DFT results

With RPBE on r²SCAN geometries, we obtain for an additional gold atom in the amorphous ZrB2 matrix (starting positions at the largest voids, after relaxation, mean over sites) (remark: the same calculation in r2SCAN missed its lab check; a learned potential made the glass; some hops end in hardly any well; single hops understate the barrier to diffusion) a lowest single-hop migration barrier of 2.07 eV and an insertion energy at the transition state of the easiest hop, with respect to bulk Au of 3.01 eV. Calculations on an additional sodium atom in the amorphous Zr41Si11N48 matrix (starting positions at the largest voids, after relaxation, mean over sites) with r2SCAN (remark: this method missed its lab check; a learned potential made the glass; other atoms move most in some hops; single hops understate the barrier to diffusion) yield a lowest single-hop migration barrier of 1.57 eV and an insertion energy at the transition state of the easiest hop, with respect to bulk Na of 1.86 eV. Calculations on an additional antimony atom in the amorphous MoN matrix (starting positions at the largest voids, after relaxation, mean over sites) with PBEsol on r²SCAN geometries (remark: the same calculation in r2SCAN missed its lab check; a learned potential made the glass; some hops end in hardly any well; single hops understate the barrier to diffusion) yield a lowest single-hop migration barrier of 2.32 eV. Calculations on an additional vanadium atom in the amorphous Ru72B28 matrix (starting positions at the largest voids, after relaxation, mean over sites) with RPBE on r²SCAN geometries (remark: the same calculation in r2SCAN missed its lab check; a learned potential made the glass; single hops understate the barrier to diffusion) yield a lowest single-hop migration barrier of 1.57 eV. With RPBE on r²SCAN geometries, we obtain for an extra Li atom in amorphous TiSi (relaxed from the largest voids, mean over sites) (remark: the same calculation in r2SCAN missed its lab check; a learned potential made the glass; single hops understate the barrier to diffusion) a lowest single-hop migration barrier of 1.11 eV and an insertion energy at the transition state of the easiest hop, with respect to bulk Li of 1.59 eV. Calculations on an additional indium atom in the amorphous Cu50Ta50 matrix (starting positions at the largest voids, after relaxation, mean over sites) with RPBE on r²SCAN geometries (remark: the same calculation in r2SCAN missed its lab check; a learned potential made the glass; single hops understate the barrier to diffusion) yield a lowest single-hop migration barrier of 0.99 eV. Calculations on an additional zinc atom in the amorphous MoN matrix (starting positions at the largest voids, after relaxation, mean over sites) with PBEsol on r²SCAN geometries (remark: the same calculation in r2SCAN missed its lab check; a learned potential made the glass; some hops end in hardly any well; other atoms move most in some hops; single hops understate the barrier to diffusion) yield a lowest single-hop migration barrier of 0.94 eV and an insertion energy at the transition state of the easiest hop, with respect to bulk Zn of 1.59 eV. Calculations on an additional rhenium atom in the amorphous TiSi matrix (starting positions at the largest voids, after relaxation, mean over sites) with RPBE on r²SCAN geometries (remark: the same calculation in r2SCAN missed its lab check; a learned potential made the glass; single hops understate the barrier to diffusion) yield a lowest single-hop migration barrier of 1.34 eV and an insertion energy at the transition state of the easiest hop, with respect to bulk Re of 1.41 eV. Calculations on an additional sodium atom in the amorphous NbN matrix (starting positions at the largest voids, after relaxation, mean over sites) with RPBE on r²SCAN geometries (remark: the same calculation in r2SCAN missed its lab check; a learned potential made the glass; the glass settled further at some sites; single hops understate the barrier to diffusion) yield a lowest single-hop migration barrier of 1.60 eV. With RPBE on r²SCAN geometries, we obtain for an additional lithium atom in the amorphous TaC matrix (starting positions at the largest voids, after relaxation, mean over sites) (remark: the same calculation in r2SCAN missed its lab check; a learned potential made the glass; the glass settled further at some sites; single hops understate the barrier to diffusion) a lowest single-hop migration barrier of 1.60 eV. Calculations on an additional vanadium atom in the amorphous Ni60Nb40 matrix (starting positions at the largest voids, after relaxation, mean over sites) with PBEsol on r²SCAN geometries (remark: the same calculation in r2SCAN missed its lab check; a learned potential made the glass; single hops understate the barrier to diffusion) yield a lowest single-hop migration barrier of 1.24 eV. With PBEsol on r²SCAN geometries, we obtain for an additional palladium atom in the amorphous Ru72B28 matrix (starting positions at the largest voids, after relaxation, mean over sites) (remark: the same calculation in r2SCAN missed its lab check; a learned potential made the glass; single hops understate the barrier to diffusion) a lowest single-hop migration barrier of 1.96 eV. With r2SCAN, we obtain for an additional lanthanum atom in the amorphous ZrB2 matrix (starting positions at the largest voids, after relaxation, mean over sites) (remark: this method missed its lab check; a learned potential made the glass; other atoms move most in some hops; single hops understate the barrier to diffusion) a lowest single-hop migration barrier of 2.24 eV and an insertion energy at the transition state of the easiest hop, with respect to bulk La of 4.30 eV. Calculations on an additional lithium atom in the amorphous Ti42Si8N50 matrix (starting positions at the largest voids, after relaxation, mean over sites) with r2SCAN (remark: this method missed its lab check; a learned potential made the glass; the glass settled further at some sites; single hops understate the barrier to diffusion) yield a lowest single-hop migration barrier of 1.31 eV and an insertion energy at the transition state of the easiest hop, with respect to bulk Li of 0.28 eV. With RPBE on r²SCAN geometries, we obtain for an extra Sb atom in amorphous Ru70Ta30 (relaxed from the largest voids, mean over sites) (remark: the same calculation in r2SCAN missed its lab check; a learned potential made the glass; other atoms move most in some hops; single hops understate the barrier to diffusion) a lowest single-hop migration barrier of 1.51 eV.